DFT results

gas-phase reaction SnI4 + HF → SnFI3 + HI
functional: PBE0-D3(BJ)
remark: not checked against measurements
ΔH_rxn at 298 K: 63.2 kJ mol⁻¹
ΔrS(298 K, 1 bar): 23 J/(mol K)

gas-phase reaction Hf(CH3)2Cp2 + cyclo[CH2SiH2CH2SiH2] → Hf(CH2SiH2CH2SiH2CH3)(CH3)Cp2, second reactant: a molecular model of a carbosilane ring of two Si; surface modeled: a low-k organosilicate
functional: ωB97M-V//ωB97X-D3(BJ)
remark: not checked against measurements
ΔrH(298 K): -109.3 kJ mol⁻¹
reaction Gibbs energy ΔrG at 100 °C and 1 bar: -44.7 kJ mol⁻¹
reaction Gibbs energy ΔrG at 200 °C and 1 bar: -26.0 kJ mol⁻¹
reaction Gibbs energy ΔrG at 300 °C and 1 bar: -7.2 kJ mol⁻¹
reaction Gibbs energy ΔrG at 400 °C and 1 bar: 11.7 kJ mol⁻¹

the gas-phase reaction TiBr3 → TiBr2 + Br
functional: optB88-vdW//PBE0-D3(BJ)
remark: not checked against measurements
ΔrH(298 K): 394.9 kJ mol⁻¹

the gas-phase reaction Cu(dmap)2 → Cu(dmap) + dmap, dmap: 1-dimethylamino-2-propoxide
functional: ωB97M(2)//PBE0-D3(BJ)
remark: not checked against measurements
ΔrH(298 K): 349.2 kJ mol⁻¹

the gas-phase reaction MoCp2H2 → MoCp2 + H2
functional: CCSD(T)//PBE0-D3(BJ)
remark: not checked against measurements
ΔH_rxn at 298 K: 129.9 kJ mol⁻¹

gas-phase reaction Mo(NEtMe)4 → MoH(NEtMe)3 + MeN=CHMe
functional: ωB97M(2)//PBE0-D3(BJ)
remark: not checked against measurements; a ground state's spin is unsure
ΔH_rxn at 298 K: 172.6 kJ mol⁻¹

gas-phase reaction Al(CH3O)Cl2 → Al(HCHO)Cl + HCl
functional: rev-vdW-DF2//PBE0-D3(BJ)
remark: not checked against measurements
ΔrH(298 K): 354.5 kJ mol⁻¹

gas-phase reaction Ru(chd)(CO)2 + Si(NH2)4 → RuH(NHSi(NH2)3)(chd)(CO)2, second reactant: a molecular model of an amino group; surface modeled: silicon nitride; chd: 1,3-cyclohexadiene
functional: ωB97M-V//ωB97X-D3(BJ)
remark: not checked against measurements; a species has a lower, rearranged form; the path may end in a higher isomer of the product
ΔrH(298 K): 19.3 kJ mol⁻¹
reaction Gibbs energy ΔrG at 100 °C and 1 bar: 88.6 kJ mol⁻¹
reaction Gibbs energy ΔrG at 200 °C and 1 bar: 107.9 kJ mol⁻¹
reaction Gibbs energy ΔrG at 300 °C and 1 bar: 127.1 kJ mol⁻¹
reaction Gibbs energy ΔrG at 400 °C and 1 bar: 146.2 kJ mol⁻¹

gas-phase reaction SiHF3 → SiF2 + HF
functional: r2SCAN+rVV10//PBE0-D3(BJ)
remark: not checked against measurements
ΔrH(298 K): 314.3 kJ mol⁻¹

gas-phase ligand exchange Ni(CH2CHCH2)Cp + Zn(C2H5)2 → Ni(C2H5)Cp + Zn(CH2CHCH2)(C2H5)
functional: CCSD(T)//ωB97X-D3(BJ)
remark: not checked against measurements; a large T1 diagnostic
ΔrH(298 K): 103.2 kJ mol⁻¹

gas-phase reaction Al(CH3)3 + Si(OCH3)(OSiH3)3 → Al(CH3O)(CH3)2 + Si(CH3)(OSiH3)3, second reactant: a molecular model of a methoxy group; surface modeled: silica
functional: PBE0-D3(BJ)//ωB97X-D3(BJ)
remark: not checked against measurements
ΔrH(298 K): -36.3 kJ mol⁻¹

gas-phase reaction SiCl3OCH(CH2N(CH3)2)(CH3) → CH3CHCHN(CH3)CH3 + SiCl3OH
functional: ωB97M(2)//PBE0-D3(BJ)
remark: not checked against measurements
ΔrH(298 K): 54.7 kJ mol⁻¹

the gas-phase reaction In(NEtMe)3 + H2S → In(NEtMe)2(SH) + HNEtMe
functional: ωB97M-V//PBE0-D3(BJ)
remark: not checked against measurements
ΔH_rxn at 298 K: -82.7 kJ mol⁻¹
reaction Gibbs free energy at 298 K and 1 bar: -95 kJ mol⁻¹
reaction Gibbs free energy at 500 K and 1 bar: -104 kJ mol⁻¹
reaction Gibbs free energy at 700 K and 1 bar: -112 kJ mol⁻¹

gas-phase protolysis Cu(iPr-amd) + HCl → CuCl + HiPr-amd, HiPr-amd: N,N'-diisopropylacetamidine, iPr-amd: N,N'-diisopropylacetamidinate
functional: PW6B95-D3(BJ)//ωB97X-D3(BJ)
remark: the same calculation in ωB97M-V missed its lab check on transition metals' reaction enthalpies
ΔrH(298 K): -69.4 kJ mol⁻¹

gas-phase oxidative addition MoCp(CO)(NO) + H2O → MoHCp(OH)(CO)(NO)
functional: r2SCAN-D4//ωB97X-D3(BJ) (ωB97X-V for some structures)
remark: the same calculation in ωB97M-V missed its lab check on transition metals' reaction enthalpies
ΔrH(298 K): -89.0 kJ mol⁻¹

gas-phase reaction Zn(NMe2)2 + HF → ZnF(NMe2) + HNMe2
functional: ωB97M(2)//PBE0-D3(BJ)
remark: not checked against measurements
ΔH_rxn at 298 K: -54.6 kJ mol⁻¹

the gas-phase reaction Y(iPr-fmd)3 + H2O → Y(OH)(iPr-fmd)2 + HiPr-fmd, iPr-fmd: N,N'-diisopropylformamidinato
functional: ωB97M(2)//PBE0-D3(BJ)
remark: not checked against measurements
ΔH_rxn at 298 K: 46.5 kJ mol⁻¹

the gas-phase reaction Ta(NMe2)5 + H2 → TaH(NMe2)4 + HNMe2
functional: r2SCAN-D4//PBE0-D3(BJ)
remark: not checked against measurements
ΔH_rxn at 298 K: 59.8 kJ mol⁻¹

the gas-phase protolysis Al(CH3)3 + HCl → Al(CH3)2Cl + CH4
functional: CCSD(T)//ωB97X-D3(BJ)
ΔrH(298 K): -174.3 kJ mol⁻¹

homogeneous gas reaction in which NiCl2 oxidatively adds H2 to afford NiH2Cl2
functional: PBE0-D3(BJ)//ωB97X-D3(BJ)
remark: the same calculation in ωB97M-V missed its lab check on transition metals' reaction enthalpies; a species has a lower, rearranged form; a species is a high-lying quintet, not what would really form
ΔrH(298 K): 366.6 kJ mol⁻¹

gas-phase reaction Cd(NMe2)2 → CdH(NMe2) + MeN=CH2
functional: r2SCAN-D4//PBE0-D3(BJ)
remark: not checked against measurements
ΔH_rxn at 298 K: 63.6 kJ mol⁻¹

gas-phase reaction BiH2(CF3) → BiH + CHF3
functional: ωB97M-V//PBE0-D3(BJ)
remark: not checked against measurements; spin-orbit coupling is treated only roughly
ΔH_rxn at 298 K: -33.7 kJ mol⁻¹
reaction Gibbs free energy at 298 K and 1 bar: -71 kJ mol⁻¹
reaction Gibbs free energy at 500 K and 1 bar: -95 kJ mol⁻¹
reaction Gibbs free energy at 700 K and 1 bar: -119 kJ mol⁻¹

the gas-phase protolysis TiBr4 + N2H4 → Ti(NH2NH)Br3 + HBr
functional: r2SCAN-D4//ωB97X-D3(BJ)
remark: the same calculation in ωB97M-V missed its lab check on transition metals' reaction enthalpies
ΔrH(298 K): 2.2 kJ mol⁻¹

the gas-phase reaction Al(C2H5)2(MeCp) → Al(C2H5)(MeCp) + C2H5
functional: RPBE//PBE0-D3(BJ)
remark: not checked against measurements
ΔrH(298 K): 236.0 kJ mol⁻¹